Calculated properties

compound, system, functional, remark, result
amorphous 1:3:6 indium-gallium-zinc oxide, "O atom (neighbours Zn at 1.84 Å (which has 4 O), Zn at 1.87 Å (5 O), Zn at 1.93 Å (5 O)), pristine structure from quench run 8, 1 eV line broadening, absolute energy scale set by the measured peak of ZnO", LAK with a full core hole on r2SCAN geometries, not checked against measurements; a learned potential made the glass, "cross section at the 1st of 3 maxima in the O K-edge NEXAFS spectrum 0.99 Mb; σ_peak (O K-edge, 2nd of 3 peaks) 0.50 Mb; O K-edge absorption cross section at the 3rd of 3 peaks 0.48 Mb"
amorphous In-Zn oxide (In:Zn = 1:2), "O atom (neighbours Zn at 2.01 Å (which has 4 O), Zn at 2.04 Å (5 O), Zn at 2.09 Å (4 O), In at 2.21 Å (5 O)), defect-free, quenched sample 4, 1 eV broadening, energy scale calibrated to ZnO's measured peak", r2SCAN with half a core hole, not checked against measurements; a learned potential made the glass, "cross section at the 1st of 2 maxima in the O K-edge NEXAFS spectrum 0.97 Mb; σ_peak (O K-edge, 2nd of 2 peaks) 1.34 Mb"
"indium zinc oxide (amorphous, 1 In per 5 Zn)", "O atom (neighbours Zn at 1.95 Å (which has 4 O), Zn at 1.96 Å (4 O), Zn at 1.98 Å (4 O), Zn at 2.04 Å (4 O)), pristine structure from quench run 1, 1 eV line broadening, absolute energy scale set by the measured peak of ZnO", LAK with a full core hole on r2SCAN geometries, not checked against measurements; a learned potential made the glass, "cross section at the 1st of 2 maxima in the O K-edge NEXAFS spectrum 1.19 Mb; σ_peak (O K-edge, 2nd of 2 peaks) 0.42 Mb"
amorphous 2:3:1 indium-gallium-zinc oxide, "O atom (neighbours Ga at 1.97 Å (which has 5 O), Ga at 2.02 Å (5 O), In at 2.29 Å (6 O), In at 2.31 Å (6 O)), defect-free, quenched sample 2, rearranged to a lower-energy structure, broadened by 1 eV, energy axis aligned to the experimental ZnO peak", r2SCAN with half a core hole, not checked against measurements; a learned potential made the glass, "cross section at the 1st of 3 maxima in the O K-edge NEXAFS spectrum 1.67 Mb; σ_peak (O K-edge, 2nd of 3 peaks) 0.91 Mb; O K-edge absorption cross section at the 3rd of 3 peaks 0.72 Mb"
"gallium zinc oxide (amorphous, 2 Ga per 1 Zn)", "O atom (neighbours Ga at 1.90 Å (which has 4 O), Ga at 1.91 Å (4 O), Zn at 1.97 Å (4 O), Zn at 2.14 Å (5 O)), pristine structure from quench run 6, 1 eV line broadening, absolute energy scale set by the measured peak of ZnO", LAK with a full core hole on r2SCAN geometries, not checked against measurements; a learned potential made the glass, "cross section at the 1st of 2 maxima in the O K-edge NEXAFS spectrum 1.36 Mb; σ_peak (O K-edge, 2nd of 2 peaks) 0.35 Mb"
amorphous 1:4:1 indium-gallium-zinc oxide, "O atom (neighbours Ga at 1.90 Å (which has 4 O), Ga at 1.99 Å (5 O), In at 2.14 Å (6 O), In at 2.60 Å (5 O); 2.51 Å from the defect) at an O vacancy (charge 0; the missing O was bonded to 1 In and 2 Ga; nearest metals Ga at 1.3 Å, In at 1.9 Å, Ga at 2.0 Å, Zn at 3.3 Å and Ga at 3.4 Å), broadened by 1 eV, energy scale aligned to the experimental peak of ZnO", LAK with a full core hole on r2SCAN geometries, not checked against measurements; a learned potential made the glass, "cross section at the 1st of 4 maxima in the O K-edge NEXAFS spectrum 1.31 Mb; σ_peak (O K-edge, 2nd of 4 peaks) 0.52 Mb; O K-edge absorption cross section at the 3rd of 4 peaks 0.54 Mb; oxygen K-edge X-ray absorption cross section at peak 4 of 4 0.62 Mb"
a-InGaZnO₄ model prepared by cooling at 3 K/ps, "O atom (neighbours Ga at 1.96 Å (which has 4 O), In at 2.09 Å (5 O), In at 2.17 Å (5 O), Zn at 2.25 Å (5 O); 1.8 Å from the defect) at an O vacancy (charge +2; the missing O was bonded to 2 In and 1 Ga; nearest metals In at 2.0 Å, Ga at 2.1 Å, Ga at 2.5 Å, In at 2.7 Å and Ga at 3.3 Å), broadened by 1 eV, energy scale aligned to the experimental peak of ZnO", r2SCAN with a full core hole, not checked against measurements; a learned potential made the glass, "cross section at the 1st of 2 maxima in the O K-edge NEXAFS spectrum 1.37 Mb; σ_peak (O K-edge, 2nd of 2 peaks) 0.67 Mb"
amorphous 5:1:3 indium-gallium-zinc oxide, "O atom (of a hydroxyl; neighbours In at 2.21 Å (which has 6 O), In at 2.24 Å (5 O), In at 2.37 Å (6 O); H at 0.992 Å; 0.99 Å from the defect) at interstitial H (charge +1; as a hydroxyl; nearest metals Ga at 2.5 Å, In at 2.6 Å, In at 2.6 Å, In at 2.9 Å and In at 3.1 Å), broadened by 1 eV, energy scale aligned to the experimental peak of ZnO", r2SCAN with a full core hole, not checked against measurements; a learned potential made the glass, "cross section at the 1st of 4 maxima in the O K-edge NEXAFS spectrum 0.94 Mb; σ_peak (O K-edge, 2nd of 4 peaks) 1.08 Mb; O K-edge absorption cross section at the 3rd of 4 peaks 0.94 Mb; oxygen K-edge X-ray absorption cross section at peak 4 of 4 0.41 Mb"
"gallium zinc oxide (amorphous, 1 Ga per 1 Zn)", "O atom (neighbours Zn at 1.93 Å (which has 4 O), Ga at 1.95 Å (4 O), Zn at 2.07 Å (4 O), Zn at 2.16 Å (4 O)), pristine structure from quench run 8, 1 eV line broadening, absolute energy scale set by the measured peak of ZnO", r2SCAN with half a core hole, not checked against measurements; a learned potential made the glass, O K-edge XAS cross section at the maximum of the sole peak 1.45 Mb
amorphous 1:2:1 indium-gallium-zinc oxide, "O atom (neighbours Ga at 1.88 Å (which has 4 O), Zn at 1.98 Å (4 O), Zn at 2.04 Å (4 O), In at 2.48 Å (6 O)), pristine structure from quench run 6, 1 eV line broadening, absolute energy scale set by the measured peak of ZnO", r2SCAN with a full core hole, not checked against measurements; a learned potential made the glass, O K-edge XAS cross section at the maximum of the sole peak 1.47 Mb
"indium gallium oxide (amorphous, 1 In per 2 Ga)", "O atom (neighbours Ga at 1.84 Å (which has 4 O), Ga at 1.90 Å (4 O), In at 2.11 Å (5 O); 2.45 Å from the defect) at an O vacancy (charge +2; the missing O was bonded to 2 In and 2 Ga; nearest metals Ga at 2.3 Å, In at 2.4 Å, Ga at 2.4 Å, In at 2.4 Å and Ga at 3.3 Å), broadened by 1 eV, energy scale aligned to the experimental peak of ZnO", LAK with a full core hole on r2SCAN geometries, not checked against measurements; a learned potential made the glass, "cross section at the 1st of 4 maxima in the O K-edge NEXAFS spectrum 0.78 Mb; σ_peak (O K-edge, 2nd of 4 peaks) 0.80 Mb; O K-edge absorption cross section at the 3rd of 4 peaks 0.85 Mb; oxygen K-edge X-ray absorption cross section at peak 4 of 4 0.79 Mb"
amorphous 3:2:1 indium-gallium-zinc oxide, "O atom (neighbours Ga at 1.86 Å (which has 4 O), In at 2.14 Å (5 O), In at 2.17 Å (5 O); 2.06 Å from the defect) at an O vacancy (charge +2; the missing O was bonded to 3 In; nearest metals In at 2.0 Å, In at 2.3 Å, In at 2.4 Å, Ga at 3.1 Å and Ga at 3.4 Å), broadened by 1 eV, energy scale aligned to the experimental peak of ZnO", r2SCAN with half a core hole, not checked against measurements; a learned potential made the glass, "cross section at the 1st of 4 maxima in the O K-edge NEXAFS spectrum 1.01 Mb; σ_peak (O K-edge, 2nd of 4 peaks) 1.01 Mb; O K-edge absorption cross section at the 3rd of 4 peaks 0.78 Mb; oxygen K-edge X-ray absorption cross section at peak 4 of 4 0.52 Mb"